DFT results

DD-PBE0 on HSE06 geometries predicts that the Si–Si complex (SiZr–SiZr) in monoclinic ZrO₂ (charge -1, spin 1/2, about C1 symmetry, nucleus: Si with 4 O at 1.64 to 1.67 Å, part of the defect, 5.87 Å from the atom with the most spin) (remark: this charge is never the stable one; the isotropic part lacks core polarization) has an isotropic ²⁹Si hyperfine parameter A_iso of 0.03 MHz and a ²⁹Si dipolar hyperfine coupling T (A∥ = a_iso + 2T) of -0.05 MHz. DD-PBE0 on HSE06 geometries predicts that the B–S complex (BSi–SC) in 4H-SiC (4H polytype, charge 0, spin 1/2, on the hexagonal site of C and the hexagonal site of Si, about Cs symmetry, nucleus: Si with 3 C at 1.83 to 1.84 Å and 1 S at 2.23 Å, with the most spin) (remark: the cell is far too small for this state; sensitive to the k-mesh; the isotropic part lacks core polarization) has an isotropic ²⁹Si hyperfine parameter A_iso of -23.1 MHz and a ²⁹Si dipolar hyperfine coupling T (A∥ = a_iso + 2T) of -14.0 MHz. r2SCAN on HSE06 geometries gives C on O's site next to interstitial Na in α-quartz SiO2 (P3221) (charge 0, spin 1/2, about C1 symmetry, nucleus: Si with 3 O at 1.61 to 1.64 Å and 1 C at 1.82 Å, 1.82 Å from the atom with the most spin) (remark: the isotropic part lacks core polarization) an isotropic ²⁹Si hyperfine parameter A_iso of 45.2 MHz and a ²⁹Si dipolar hyperfine coupling T (A∥ = a_iso + 2T) of -1.54 MHz. DD-PBE0 on HSE06 geometries gives F on O's site next to Y on Hf's site in HfSiO4 (I41/amd) (charge -1, spin 1/2, about Cs symmetry, nucleus: Si with 3 O at 1.63 to 1.64 Å and 1 F at 1.95 Å, with the most spin) (remark: this charge is never the stable one; the isotropic part lacks core polarization) an isotropic ²⁹Si hyperfine parameter A_iso of -629 MHz and a ²⁹Si dipolar hyperfine coupling T (A∥ = a_iso + 2T) of -40.0 MHz. PBEsol on HSE06 geometries predicts that the B–F complex (BSi–FO) in sinoite (Si₂N₂O) (charge -1, spin 1/2, about C1 symmetry, nucleus: Si with 1 O at 1.63 Å and 3 N at 1.69 to 1.75 Å, 3.26 Å from the atom with the most spin) (remark: this charge is never the stable one; the isotropic part lacks core polarization) has an isotropic ²⁹Si hyperfine parameter A_iso of -63.7 MHz and a ²⁹Si dipolar hyperfine coupling T (A∥ = a_iso + 2T) of -3.79 MHz. HSE06 gives the Ga–S complex (GaSi–SSi) in diamond cubic Si (Fd3̄m) (charge 0, spin 1/2, about C3v symmetry, nucleus: Si with 4 Si at 2.36 Å, 4.5 Å from the atom with the most spin, mean of 3 alike) (remark: probably depends on the cell's size; the isotropic part lacks core polarization) an isotropic ²⁹Si hyperfine parameter A_iso of -8.36 MHz and a ²⁹Si dipolar hyperfine coupling T (A∥ = a_iso + 2T) of 0.06 MHz. HSE06 gives the Al–Y complex (AlSi–YZr) in zircon (ZrSiO₄) (charge -1, spin 1/2, about Cs symmetry, nucleus: Si with 4 O at 1.62 to 1.63 Å, 3.41 Å from the atom with the most spin) (remark: the isotropic part lacks core polarization) an isotropic ²⁹Si hyperfine parameter A_iso of 0.74 MHz and a ²⁹Si dipolar hyperfine coupling T (A∥ = a_iso + 2T) of -0.31 MHz. r2SCAN on HSE06 geometries predicts that a substitutional Hg impurity at the Si site (HgSi) in β-Si₃N₄ (charge +1, spin 3/2, about C1 symmetry, nucleus: Si with 4 N at 1.71 to 1.74 Å, 1.74 Å from the atom with the most spin, the higher in isotropic coupling's size of 2 such) (remark: the ground state is unsure; the isotropic part lacks core polarization) has an isotropic ²⁹Si hyperfine parameter A_iso of 9.41 MHz and a ²⁹Si dipolar hyperfine coupling T (A∥ = a_iso + 2T) of -0.09 MHz.